First-principles data

Compound & Case & Method & Remark & Result \\
\hline
calcium- and vanadium-codoped wurtzite AlN, with 8.33% and 4.17% of cation sites occupied, respectively & zero external stress, single Al$_{42}$Ca$_{4}$V$_{2}$N$_{48}$ SQS cell, lowest-lying free (unconstrained) switching path found, 48-f.u. cell & HSE06 on r2SCAN+rVV10 geometries & not checked against measurements & energy barrier for polarization reversal 64.1 meV per formula unit \\
HfO$_{2}$:(Al,Nb) in the polar Pca2₁ phase, on 12.5% and 12.5% of cation sites respectively & zero external stress, single Hf$_{24}$Al$_{4}$Nb$_{4}$O$_{64}$ SQS cell, lowest-lying free (unconstrained) switching path found, 32-f.u. cell & r2SCAN+rVV10 & not checked against measurements; the path passes a structure below both polar states; the saddle is unconfirmed & energy barrier for polarization reversal 14.0 meV per formula unit \\
Hf$_{0.5}$Zr$_{0.5}$O$_{2}$:Ga (Pca2₁, 6.25% cation-site substitution, 1.56% of O sites vacant for charge balance) & Hf$_{15}$Zr$_{15}$Ga$_{2}$O$_{63}$ SQS (one configuration), (111) film strained biaxially by -1%, collective polarization reversal with role reversal of polar and spacer layers & r2SCAN & not checked against measurements & energy barrier for polarization reversal 32.1 meV per formula unit; energy of the switched state referenced to the as-built state, dopants staying on the same sites 16.0 meV per formula unit; ferroelectric polarization P$_{s}$ along c, half of the total reversal 2P_s 41.5 μC/cm2 \\
ZrO$_{2}$:Mn (Pca2₁, 3.12% cation-site substitution, 1.56% of O sites vacant for charge balance) & zero external stress, single Zr$_{31}$MnO$_{63}$ SQS cell, concerted ferroelectric switching by O migration across the cation layers via Pbcm & LDA & not checked against measurements & energy barrier for polarization reversal 126.0 meV per formula unit; energy of the switched state referenced to the as-built state, dopants staying on the same sites 0.0 meV per formula unit; ferroelectric polarization P$_{s}$ along c, half of the total reversal 2P_s 65.3 μC/cm2 \\
ZrO$_{2}$:Sc (Pca2₁, 6.25% cation-site substitution, 1.56% of O sites vacant for charge balance) & (001) film with ε$_{xx}$ = ε$_{yy}$ = 0% in the film plane, one Zr$_{30}$Sc$_{2}$O$_{63}$ SQS supercell, homogeneous reversal via space group Pbcm, O atoms traversing the cation planes & r2SCAN & not checked against measurements & energy barrier for polarization reversal 145.8 meV per formula unit; energy of the switched state referenced to the as-built state, dopants staying on the same sites 1.6 meV per formula unit; ferroelectric polarization P$_{s}$ along c, half of the total reversal 2P_s 67.6 μC/cm2 \\
ZrO$_{2}$:(Ga,Nb) in the polar Pca2₁ phase, on 3.12% and 3.12% of cation sites respectively & zero external stress, single Zr$_{30}$GaNbO$_{64}$ SQS cell, lowest-lying free (unconstrained) switching path found, 32-f.u. cell & PBEsol & not checked against measurements & energy barrier for polarization reversal 22.0 meV per formula unit \\
Hf$_{0.5}$Zr$_{0.5}$O$_{2}$ (Pca2₁) doped with Ti at 6.25% of the cation sublattice & (111) film with ε$_{xx}$ = ε$_{yy}$ = -3% in the film plane, one Hf$_{15}$Zr$_{15}$Ti$_{2}$O$_{64}$ SQS supercell, homogeneous reversal via space group Pbcm, O atoms traversing the cation planes & r2SCAN+rVV10 & not checked against measurements & energy barrier for polarization reversal 103.8 meV per formula unit; energy of the switched state referenced to the as-built state, dopants staying on the same sites -3.6 meV per formula unit; ferroelectric polarization P$_{s}$ along c, half of the total reversal 2P_s 64.7 μC/cm2; P$_{s}$ along the film normal 39.1 μC/cm2 \\
wurtzite GaN with 4.17% In on the cation sublattice & cell relaxed to zero stress, single Ga$_{46}$In$_{2}$N$_{48}$ SQS, all units switched together via the layered hexagonal phase & HSE06 on r2SCAN+rVV10 geometries & not checked against measurements & energy barrier for polarization reversal 483.7 meV per formula unit \\